Calculated properties

At the r²SCAN level, a Ga atom (bonded to 4 O; 3.93 Å from the defect) at interstitial H (charge -1; as a hydroxyl; nearest metals Zn at 2.5 Å, Ga at 2.5 Å, Ga at 2.6 Å, Zn at 2.9 Å and Ga at 3.1 Å) in amorphous indium gallium zinc oxide with an atomic ratio of In:Ga:Zn = 1:2:1 (remark: such values missed their lab check; a learned potential made the glass; it may ionize in a larger cell; metals trap two of the electrons, and in HSE06 such forms are almost never as stable as charge +1; includes a lasting rearrangement of the glass) shows a ⁷¹Ga quadrupolar coupling constant C_Q of 18.5 MHz and an EFG asymmetry parameter η of 0.85.
According to r²SCAN, a Ga atom (bonded to 4 O; 3.56 Å from the defect) at an O vacancy holding one H (charge +1; as H on metal; the missing O was bonded to 3 Ga; nearest metals Ga at 1.6 Å, Ga at 2.2 Å, Ga at 2.7 Å, Zn at 3.2 Å and Ga at 3.5 Å) in amorphous ternary oxide containing gallium and zinc in a mole ratio of 2 to 1 (remark: such values missed their lab check; a learned potential made the glass) has a ⁷¹Ga quadrupolar coupling constant C_Q of -9.4 MHz and an EFG asymmetry parameter η of 0.70.
At the HSE06 on r²SCAN geometries level, a Ga atom (with a share of the trapped electrons; neighbours O at 1.83, 1.90 and 1.90 Å; nearest metal In at 2.59 Å; 2.18 Å from the defect) at an O vacancy (charge 0; the missing O was bonded to 2 In, 1 Ga and 1 Zn; nearest metals In at 1.9 Å, Ga at 2.2 Å, Zn at 2.4 Å, In at 2.8 Å and Ga at 3.5 Å) in amorphous indium gallium zinc oxide with an atomic ratio of In:Ga:Zn = 2:3:1 (remark: such values missed their lab check; a learned potential made the glass) shows a ⁷¹Ga quadrupolar coupling constant C_Q of -16.9 MHz and an EFG asymmetry parameter η of 0.35.
According to LAK on r²SCAN geometries, a Ga atom (bonded to 5 O; 3.80 Å from the defect) at interstitial H (charge +1; as a hydroxyl; nearest metals Ga at 2.4 Å, Ga at 2.4 Å, Ga at 2.8 Å, Ga at 3.0 Å and Ga at 3.1 Å) in amorphous ternary oxide containing gallium and zinc in a mole ratio of 5 to 1 (remark: such values missed their lab check; a learned potential made the glass) has a ⁷¹Ga quadrupolar coupling constant C_Q of -15.8 MHz.
According to LAK on r²SCAN geometries, a Ga atom (bonded to 4 O at 1.82 to 1.89 Å) in Ga2O3 with an amorphous structure (defect-free quenched configuration #7) (remark: such values missed their lab check; a learned potential made the glass) has a ⁷¹Ga quadrupolar coupling constant C_Q of -11.0 MHz.
At the HSE06 on r²SCAN geometries level, a Ga atom (bonded to 4 O; 3.70 Å from the defect) at an O vacancy with one H 2.6 Å away (charge -1; as H on metal; the missing O was bonded to 1 Ga and 3 Zn; the metals nearest to the vacant site are Ga at 1.5 Å, Zn at 1.7 Å, Zn at 1.8 Å, Zn at 3.0 Å and Ga at 3.3 Å) in amorphous indium gallium zinc oxide with an atomic ratio of In:Ga:Zn = 1:3:2 (remark: such values missed their lab check; a learned potential made the glass; metals trap two of the electrons, and in HSE06 such forms are almost never as stable as charge +1) shows a ⁷¹Ga quadrupolar coupling constant C_Q of -18.7 MHz.
According to r²SCAN, a Ga atom (bonded to 4 O; 3.57 Å from the defect) at an O vacancy holding one H (charge -1; as H on metal; the missing O was bonded to 2 Ga and 1 Zn; nearest metals Ga at 1.4 Å, Ga at 2.0 Å, Zn at 2.0 Å, Ga at 3.3 Å and Ga at 3.5 Å) in amorphous ternary oxide containing gallium and zinc in a mole ratio of 1 to 1 (remark: such values missed their lab check; a learned potential made the glass; metals trap two of the electrons; includes a lasting rearrangement of the glass) has a ⁷¹Ga quadrupolar coupling constant C_Q of -9.3 MHz and an EFG asymmetry parameter η of 0.74.
According to r²SCAN with semicore states, a Ga atom (bonded to 4 O at 1.84 to 1.89 Å) in amorphous indium gallium zinc oxide with an atomic ratio of In:Ga:Zn = 1:3:6 (defect-free quenched configuration #5) (remark: such values missed their lab check; a learned potential made the glass) has a ⁷¹Ga quadrupolar coupling constant C_Q of 23.1 MHz.
At the r²SCAN level, a Ga atom (bonded to 5 O; 3.35 Å from the defect) at interstitial H (charge -1; as H on metal; nearest metals Ga at 1.7 Å, Zn at 1.8 Å, Ga at 2.8 Å, Ga at 3.0 Å and Ga at 3.1 Å) in amorphous In-Ga-Zn oxide (In:Ga:Zn = 1:4:1) (remark: such values missed their lab check; a learned potential made the glass; usually not the lowest form at this charge) shows a ⁷¹Ga quadrupolar coupling constant C_Q of 17.3 MHz and an EFG asymmetry parameter η of 0.74.
At the HSE06 on r²SCAN geometries level, a Ga atom (bonded to 4 O and 1 H; to 5 O without the defect; 1.75 Å from the defect) at an O vacancy holding one H (charge -1; as H on metal; the missing O was bonded to 1 In and 3 Ga; nearest metals Ga at 1.7 Å, Ga at 1.9 Å, Ga at 2.2 Å, In at 2.5 Å and Ga at 3.4 Å) in amorphous ternary oxide containing indium and gallium in a mole ratio of 1 to 2 (remark: such values missed their lab check; a learned potential made the glass; it may ionize in a larger cell; metals trap two of the electrons, and in HSE06 such forms are almost never as stable as charge +1) shows a ⁷¹Ga quadrupolar coupling constant C_Q of -8.6 MHz.
At the r²SCAN level, a Ga atom (bonded to 4 O; 2.66 Å from the defect) at interstitial H (charge -1; as H on metal; nearest metals In at 1.8 Å, In at 2.1 Å, Ga at 2.7 Å, In at 3.2 Å and Ga at 3.4 Å) in amorphous ternary oxide containing indium and gallium in a mole ratio of 1 to 1 (remark: such values missed their lab check; a learned potential made the glass; usually not the lowest form at this charge; includes a lasting rearrangement of the glass) shows a ⁷¹Ga quadrupolar coupling constant C_Q of -10.0 MHz and an EFG asymmetry parameter η of 0.40.
According to HSE06 on r²SCAN geometries, a Ga atom (bonded to 5 O; 3.42 Å from the defect) at interstitial H (charge +1; as a hydroxyl; nearest metals Zn at 2.4 Å, In at 2.6 Å, Zn at 2.8 Å, Ga at 3.2 Å and Ga at 3.4 Å) in amorphous indium gallium zinc oxide with an atomic ratio of In:Ga:Zn = 3:2:1 (remark: such values missed their lab check; a learned potential made the glass) has a ⁷¹Ga quadrupolar coupling constant C_Q of 21.3 MHz.
At the LAK on r²SCAN geometries level, a Ga atom (with a share of the trapped electrons; neighbours O at 1.87, 1.88 and 1.91 Å; nearest metal Ga at 2.38 Å; 4.16 Å from the defect) at interstitial H (charge -1; as a hydroxyl; nearest metals Ga at 2.6 Å, Ga at 2.6 Å, Ga at 2.8 Å, Ga at 2.8 Å and In at 3.0 Å) in amorphous In-Ga oxide (In:Ga = 1:5) (remark: such values missed their lab check; a learned potential made the glass; the structure isn't a minimum in HSE06; metals trap two of the electrons, and in HSE06 such forms are almost never as stable as charge +1; includes a lasting rearrangement of the glass; the sign means little, as η is near 1) shows a ⁷¹Ga quadrupolar coupling constant C_Q of -18.8 MHz and an EFG asymmetry parameter η of 0.83.
According to r²SCAN, a Ga atom (bonded to 3 O; to 4 O without the defect; 3.12 Å from the defect) at interstitial H (charge -1; as a hydroxyl; nearest metals In at 2.7 Å, In at 2.7 Å, In at 2.7 Å, In at 2.8 Å and Ga at 3.1 Å) in amorphous indium gallium zinc oxide with an atomic ratio of In:Ga:Zn = 3:1:1 (remark: such values missed their lab check; a learned potential made the glass; metals trap two of the electrons, and in HSE06 such forms are almost never as stable as charge +1; includes a lasting rearrangement of the glass) has a ⁷¹Ga quadrupolar coupling constant C_Q of 21.0 MHz and an EFG asymmetry parameter η of 0.87.
At the HSE06 on r²SCAN geometries level, a Ga atom (bonded to 4 O; 2.61 Å from the defect) at interstitial H (charge -1; as a hydroxyl; nearest metals Ga at 2.3 Å, Zn at 2.4 Å, Ga at 2.6 Å, Ga at 2.7 Å and Zn at 2.8 Å) in amorphous ternary oxide containing gallium and zinc in a mole ratio of 1 to 2 (remark: such values missed their lab check; a learned potential made the glass; it may ionize in a larger cell; metals trap two of the electrons, and in HSE06 such forms are almost never as stable as charge +1) shows a ⁷¹Ga quadrupolar coupling constant C_Q of 23.5 MHz.